Calculated properties

Pr2PdZnO6 in R-3 by r²SCAN → cell volume per atom 12.1 A^3/atom
Sc4AgNi2Hg in R-3m by PET-OMat-S (machine-learned potential) → cell volume per atom 18.5 A^3/atom
In3Al2P2N2As in Pm, +2% uniaxial strain along [001] by r²SCAN → cell volume per atom 19.7 A^3/atom
AlSF in P2_1/m by rev-vdW-DF2 → cell volume per atom 19.0 A^3/atom
AgF2H in R-3m, (0001) plane strained biaxially by +2% by PBEsol → cell volume per atom 14.0 A^3/atom
Ti2Tl3 in Fdd2 by PET-OMat-S (machine-learned potential) → cell volume per atom 22.1 A^3/atom
VMoIr10 in Imm2 by PET-OMat-S (machine-learned potential) → cell volume per atom 14.4 A^3/atom
MgHgCdTe3 in P3m1 by PET-OMAD-S (machine-learned potential) → cell volume per atom 34.1 A^3/atom